First-principles data

| Crystal | Symmetry | Case | Method | Remark | Result |
|---|---|---|---|---|---|
| ZnInGaO4 (zinc indium gallium oxide) | R3m, rhombohedral | Rh_Zn | G0W0@r2SCAN + r2SCAN relaxation energies | less sure for a partly filled d or f shell; an unsure finite-size correction; the host's gap may be too narrow; not converged with the cell's size; not checked against measurements | trap level Et − Ev (3+/2+) 0.92 eV |
| hydroxyl-covered monoclinic ZrO2(-111) with a bridging OH density of 4.5 × 10¹⁴ cm⁻² | - | surface Zr atom (bonded to 6 O, and to O of the adsorbate; 1.2 Å below the adsorbate-free surface's top heavy atom) beside reacted EtCOOH (split into C3H5O2 (on Zr) and H (on O)), at a coverage of 0.75/nm² | HSE06 ΔSCF on r2SCAN+rVV10 geometries | its lab check passed, but had no case like this; its calibration, in a metal, may not carry over; other products may be lower; less sure for a transition metal in a compound | Zr 3d5/2 XPS peak position on a binding-energy scale zeroed at the adsorbate-free surface's vacuum level and calibrated with one measured line 186.48 eV |
| β-Si3N4(0001) with 6.0 OH and 6.0 NH per nm² | - | tetrakis(dimethylamido)hafnium adsorbed on a full inhibitor layer of (dimethylamino)trimethylsilane (bound by SiMe3(NMe2) + H* → SiC3H9* + C2H7N; 2.0 per nm²), less one molecule per cell,, 1.50 nm² cell, gas at 10 Pa | transition-state theory on optB88-vdW//r2SCAN+rVV10 | not checked against measurements; the slab has a lower form; with estimated vibrations | log₁₀ of the equilibrium fractional surface coverage of the undissociated molecule at 250 °C, reactions excluded -1.1 |
| AlMe2Cl adsorbed on Si(111), with one H on each top Si atom | - | coverage 0.87 per nm², intact | RPA@PBEsol//r2SCAN+rVV10 | not checked against measurements; counts from the monomer, though the vapour can be largely dimers | adsorption energy E_ads (negative = exothermic) -0.33 eV |